Calculated properties

Crystal & Symmetry & Case & Theory & Remark & Result \\
\hline
germanium & Fd-3m, no. 227 & ordered alloy with As substituting for 1 of 16 Ge atoms, neutral Ge15As cell of symmetry F-43m, in tension along [111], other stresses relaxed & r2SCAN meta-GGA & on a k-mesh that may miss the band edges & calculated band gap at 0% tensile strain (highest occupied to lowest unoccupied level, zero if the solute adds carriers) 0.00 eV; calculated band gap at 1% tensile strain (highest occupied to lowest unoccupied level, zero if the solute adds carriers) 0.00 eV; calculated band gap at 2.5% tensile strain (highest occupied to lowest unoccupied level, zero if the solute adds carriers) 0.00 eV; calculated band gap at 5% tensile strain (highest occupied to lowest unoccupied level, zero if the solute adds carriers) 0.00 eV; calculated band gap at 7.5% tensile strain (highest occupied to lowest unoccupied level, zero if the solute adds carriers) 0.00 eV; calculated band gap at 10% tensile strain (highest occupied to lowest unoccupied level, zero if the solute adds carriers) 0.00 eV \\
bare rutile SnO2(110) & - & ordered monolayer of the sulfonic acid C4H10O3S (R-SO3H → RSO3* + H*, R = butyl, H* on a surface anion), 2.33 molecules per nm², 1 per cell & BEEF-vdW on rev-vdW-DF2 geometries & this kind of calculation missed its lab check; sensitive to the slab's thickness; such changes were mostly too negative & Φ_coated − Φ_uncoated (step in E_vac at zero band bending) -1.91 eV \\
bare Cu(100) substrate & - & ordered monolayer of the alkyne C8H6 (R-C≡CH → RCC* + ½ H2, R = phenyl) & r²SCAN+rVV10 on rev-vdW-DF2 geometries & this kind of calculation missed its lab check & grafting density giving the lowest per-molecule energy (of 3.94, 4.51 and 5.26) 3.94 molecules/nm² \\
cristobalite-like germanium diselenide & I-42d, no. 122 & interstitial potassium atom & r²SCAN+rVV10 & - & potassium Bader net charge at a total defect charge of +1 0.78 e \\
a-GaZnO (Ga:Zn = 1:5) & - & O atom (bonded to 1 Ga and 3 Zn; 3.31 Å from the defect) at an O vacancy (charge +2; the missing O was bonded to 4 Zn; nearest metals Zn at 2.1 Å, Zn at 2.4 Å, Zn at 2.5 Å, Zn at 2.5 Å and Zn at 3.0 Å) & r2SCAN meta-GGA & such values missed their lab check; a learned potential made the glass; the sign means little, as η is near 1 & ¹⁷O NMR quadrupolar coupling parameter C_Q 2.36 MHz; asymmetry ηQ of the quadrupole coupling tensor 0.92 \\
AlH2(acac)* → AlH2* + acac* step on the Al-terminated (100) facet of NiAl & - & acac: acetylacetonate & harmonic transition-state theory on r²SCAN+rVV10//rev-vdW-DF2 & the same calculation in rev-vdW-DF2 missed its lab check on barriers & 300 °C reverse rate constant per site at unit coverages, log10(k/s⁻¹) 6.7; log₁₀ of the surface reaction probability per collision from the gas phase at 300 °C 0.0 \\
the reaction Al(CH3)2Cl2* → Al(CH3)Cl2* + CH3* on Al/Cu-terminated θ-CuAl2(101) & - & - & r²SCAN+rVV10//rev-vdW-DF2 & the same calculation in rev-vdW-DF2 missed its lab check; DFT didn't follow the whole path & intrinsic activation energy of the surface step, from the adsorbed reactant 0.62 eV \\
wz-ZnO with a cation-site Cd concentration of 25% & - & (0001) film at -1% biaxial strain, one quasi-random Zn36Cd12O48 cell & r²SCAN+rVV10 & - & σ∥ (mean in-plane stress, tensile positive) -1.7 GPa \\
a regular Ge-Ge bond with added NH near the interface of nitrided GeO2 on Ge(001) & - & 1.1 Å into the Ge from interface 2 & HISS & one site in one model; a lower structure may be missing; its rebonding leaves an atom further out short of a bond; not checked against measurements & binding energy with respect to a gas-phase NH radical, positive when bound, with charge q = +2 before and after 3.67 eV \\
amorphous 1:2:1 indium-gallium-zinc oxide & - & H atom (neighbours Zn at 1.64 Å (which has 4 O), In at 2.00 Å (4 O); nearest O at 2.63 and 2.73 Å) at an O vacancy holding one H (charge -1; as H on metal; the missing O was bonded to 1 In, 1 Ga and 1 Zn; nearest metals Ga at 1.6 Å, Zn at 1.7 Å, In at 2.5 Å, Zn at 3.2 Å and Ga at 3.2 Å) & LAK on r²SCAN geometries & such values missed their lab check, which had only other elements; a learned potential made the glass; metals trap two of the electrons, and in HSE06 such forms are almost never as stable as charge +1 & NQCC C_Q for ²H 0.049 MHz; asymmetry ηQ of the quadrupole coupling tensor 0.63 \\
one Re atom on free-standing monolayer 1H-MoSe2 with a vacancy of one Mo and all its six Se neighbours & - & at the transition state for passing through & r²SCAN+rVV10 & - & distance of the atom from the monolayer mid-plane 0.00 Å; Bader charge of Re 0.10 e; m_Hirshfeld(Re) 0.06 μB; net magnetic moment (spin) 1 μB; minimum Re–Mo separation 2.38 Å; minimum Re–Se separation 2.46 Å \\
reaction RhCl(PF3)2* + Al* → Rh(PF3)2* + AlCl* on Rh(211) precovered with 5.6 Al per nm² & - & 1.78 nm² cell & harmonic transition-state theory on rev-vdW-DF2 & this method missed its lab check on clean surfaces' barriers; an adsorbed state may be short-lived; it may split as it lands; may be too fast, as any rise to the separated fragments isn't counted & base-10 logarithm of the per-site forward rate constant in s⁻¹ at 200 °C and unit coverages 12.7; base-10 logarithm of the per-site forward rate constant in s⁻¹ at 300 °C and unit coverages 12.7; base-10 logarithm of the per-site forward rate constant in s⁻¹ at 400 °C and unit coverages 12.7 \\
bare hexagonal La2O3(0001) & - & surface O atom (bonded to 4 La; 0.9 Å below the adsorbate-free surface's top heavy atom) beside reacted SiMe3Cl (split into C3H9Si (on O) and Cl (on La)), coverage 0.83 per nm² & r²SCAN ΔSCF on r²SCAN+rVV10 geometries & its lab check passed, but had no case like this; the substrate's O line converged slowly; other products may be lower & initial-state component of the O 1s binding energy shift with respect to the substrate line -0.22 eV \\
a-InGaO (In:Ga = 1:2) & - & O atom (bonded to 2 In and 2 Ga; 3.03 Å from the defect) at an O vacancy (charge +2; the missing O was bonded to 2 Ga; nearest metals Ga at 1.9 Å, Ga at 2.7 Å, Ga at 2.8 Å, In at 2.8 Å and Ga at 3.1 Å) & r2SCAN meta-GGA & such values missed their lab check; a learned potential made the glass & ¹⁷O NMR quadrupolar coupling parameter C_Q -3.59 MHz; asymmetry ηQ of the quadrupole coupling tensor 0.86 \\
hafnium oxide & Pca2_1, no. 29 & substitutional strontium on the hafnium site complexed with substitutional titanium on the hafnium site, in its lowest form at each charge & r2SCAN meta-GGA & the pair may not be bound; not checked against measurements & relaxation volume in charge state -3 with the Fermi level at the valence band maximum 15.4 Å^3; defect relaxation volume in charge state -3 at EF = E_CBM 10.0 Å^3 \\
AuAl & P2_1/m, no. 11 & O at a vacancy of Au near Au on Al's site, replacing one 2e Al atom whose nearest neighbor is Au at 2.61 Å, cell with β = 92° & r²SCAN + defect scattering theory & not checked against measurements; less reliable, as a host atom has left its site; may depend on the cell's size & average residual resistivity per at.% over crystal directions, dilute limit 30.4 μΩ cm per at.%; residual resistivity increase per at.% of defects along [100], dilute limit 44.8 μΩ cm per at.%; dilute-limit defect resistivity per at.% for current along b 28.2 μΩ cm per at.%; out-of-plane (c-axis) residual resistivity per at.%, dilute limit 18.2 μΩ cm per at.% \\